According to r²SCAN+rVV10, ReO2Cl2 (I4/mmm) has a ΔH$_f$ of -1.35 eV atom⁻¹.
According to r²SCAN, HfPd$_2$Cd (Fm$\bar{3}$m, #225) has a ΔH$_f$ of -0.62 eV atom⁻¹.
According to r²SCAN, NaZnN (P$\bar{6}$m2, #187) has a ΔH$_f$ of -0.09 eV atom⁻¹.
According to r²SCAN+rVV10, BaAg$_2$Hg$_2$O$_4$ (P4/nbm, #125) has a ΔH$_f$ of -0.95 eV atom⁻¹.
When SnSe2 (P-3m1) is measured, the formation enthalpy is -0.41919 eV/atom. At the GGA-PBE level, SnSe$_2$ (P$\bar{3}$m1, #164) shows a ΔH$_f$ of -0.34 eV atom⁻¹.
According to r²SCAN, CuZr3S6 (R-3) has a ΔH$_f$ of -1.57 eV atom⁻¹.
At the r²SCAN level, YZnSi (P63/mmc) shows a ΔH$_f$ of -0.73 eV atom⁻¹.
In the lab, FeTiO3 (R-3) shows a formation enthalpy of -1235.5 kJ/mol (298 K). According to r²SCAN, FeTiO$_3$ (R3c, #161) has a ΔH$_f$ of -2.52 eV atom⁻¹.
At the r²SCAN level, MnAs2 (Pnnm) shows a ΔH$_f$ of -0.28 eV atom⁻¹.
At the r²SCAN level, BaZn (Cmcm, #63) shows a ΔH$_f$ of -0.18 eV atom⁻¹.
According to GGA-PBE, NaLiWO4 (Imma) has a ΔH$_f$ of -2.19 eV atom⁻¹.
At the r²SCANh level, ThNH (R$\bar{3}$m, #166) shows a ΔH$_f$ of -1.48 eV atom⁻¹.
According to r²SCAN+rVV10, Cs$_3$CuS$_2$ (R$\bar{3}$c, #167) has a ΔH$_f$ of -1.10 eV atom⁻¹.
At the GGA-PBE level, Cs$_4$HfSe$_4$ (P$\bar{4}$2$_1$c, #114) shows a ΔH$_f$ of -1.31 eV atom⁻¹.
At the GGA-PBE level, Gd$_3$CHSe$_2$ (P6$_3$/mmc, #194) shows a ΔH$_f$ of -1.25 eV atom⁻¹.
At the r²SCAN level, KMo6S8 (R-3) shows a ΔH$_f$ of -0.91 eV atom⁻¹.